Simulation summary

When wurtzite AlN with Ga on 4.17% of the cation sites and Gd on 4.17% of the cation sites (stress-free, one quasi-random Al44Ga2Gd2N48 cell) is calculated with r²SCAN+rVV10, the basal-plane static dielectric constant at fixed strain is 8.25 and the clamped static relative permittivity along the c axis is 9.69. We ran r²SCAN+rVV10 on wz-GaN:Ca,Zr with 16.7% Ca and 16.7% Zr as percentages of all cation sites (film orientation (0001), +2% biaxial strain, Ga32Ca8Zr8N48 simulation cell, one quasi-random structure) (remark: not checked against measurements) and found that its basal-plane static dielectric constant at fixed strain is 12.14 and its clamped static relative permittivity along the c axis is 15.40. When wz-GaN:Be,Ge with 12.5% Be and 12.5% Ge as percentages of all cation sites (stress-free, Ga36Be6Ge6N48 SQS supercell, one configuration) is calculated with r2SCAN (remark: not checked against measurements), the basal-plane static dielectric constant at fixed strain is 9.95 and the clamped static relative permittivity along the c axis is 11.15. We ran LDA on wurtzite Zn0.67Mg0.33O with Na on 8.33% of the cation sites and compensating vacancies on 4.17% of the O sites (stress-free, one quasi-random Zn28Mg16Na4O46 cell) (remark: not checked against measurements) and found that its basal-plane static dielectric constant at fixed strain is 7.68 and its clamped static relative permittivity along the c axis is 8.56. When wurtzite ZnS with 25% Ca on the cation sublattice (stress-free, Zn36Ca12S48 SQS supercell, one configuration) is calculated with LDA (remark: not checked against measurements), the basal-plane static dielectric constant at fixed strain is 9.47, the clamped static relative permittivity along the c axis is 11.01, the optical dielectric constant normal to the c-axis is 5.76 and the extraordinary component of the high-frequency dielectric tensor, E ∥ c is 5.89. When Y-doped wurtzite ZnO with Y on 12.5% of cation sites and charge-compensating vacancies on 6.25% of cation sites (stress-free, Zn39Y6O48 SQS supercell, one configuration) is calculated with HSE06 (remark: not checked against measurements), the basal-plane static dielectric constant at fixed strain is 10.56 and the clamped static relative permittivity along the c axis is 10.50.